Calculated properties

Task: estimate the transition-state theory on optB88-vdW//r2SCAN+rVV10 (no better than guessing on published processes) result for the initial uptake of MoCl5 after the inhibitor pivalic acid (100 Pa; a full layer wherever it stays) on bare TiN(100) versus amorphous SiO2 with 4.1 OH per nm² (precursor at 10 Pa) (remark: r2SCAN+rVV10 missed its lab check on sticking probabilities; first steps on ideal surfaces, not a film's selectivity; one patch of a glass that a learned potential made; the limits are for a further step that takes 1 s or no time; the slab has a lower form; this approach missed its lab check on selectivity; uptake on TiN(100) may be too low).
Answer: log₁₀ of uptake rate on TiN(100) over SiO2 (lower limit, 250 °C) -26.5 and upper limit of the base-10 logarithm of the uptake rate on TiN(100) relative to SiO2 at 250 °C 12.3